First-principles data

r²SCAN, for the best-conducting or the mean polarisation gives Ru₃SnC in Pm3̄m, No. 221 a lowest plasmon energy for the electric field along the most conductive direction or averaged over directions of 21.35 eV.

r²SCAN+rVV10 predicts that Rb₂PbSnBr₆ in Fm3̄m, No. 225 has a highest hole effective mass in any crystal direction of 0.11 m0, a splitting between the top two valence bands at the VBM of 2.55 eV, a minimum energy separation to the next conduction band for states near the CBM of 0.00 eV, a minimum splitting between the top two valence bands near the VBM of 2.45 eV, an energy separation between the CBM and the opposite-spin conduction band edge of 0.00 eV and an absolute VBM offset between spin channels of 0.00 eV.

r²SCAN+rVV10 gives PdGaO₂ in R3̄m, No. 166 a crystal density of 7.74 g/cm^3, an E_compound − E_competing phases of 19 meV/atom, an atomization energy per atom of 4.77 eV atom⁻¹ and an electronic DOS g(EF) of 0.11 per eV per atom.

Boltzmann equation in PET-OMat, on a structure that the potential relaxed and DFT didn't predicts that Ce₂N₂Te in I4/mmm, No. 139 (temperature: 300) has a proportion of lattice thermal conductivity due to interband phonon tunnelling at 300 K (Boltzmann transport, machine-learned interatomic potential) of 1 %, a four-phonon scattering fraction for heat-carrying phonons at 300 K (BTE, MLIP) of 12 % and a mean free path above which phonons carry half of the heat at 300 K (Boltzmann transport, machine-learned potential) of 22.5 nm.

GGA-PBEsol predicts that Ti₃NbSb₂ in P4̄m2, No. 115 has a formation energy per atom of -0.5 eV atom⁻¹.

r²SCAN predicts that CaGa₂GeO₆ in P2₁/c, No. 14 has a crystal density of 4.99 g/cm^3, an E_compound − E_competing phases of 35 meV/atom and an atomization energy per atom of 5.18 eV atom⁻¹.

r²SCAN+rVV10 predicts that CsPd₃Bi₃ in P6₃/m, No. 176 has a magnetization M of 0.0 μB/atom.

Measurements on ScN (Fm-3m) find a smallest direct gap of 2.1 eV (rock-salt). HSE predicts that rocksalt scandium nitride has a theoretical direct band gap of 2.01 eV.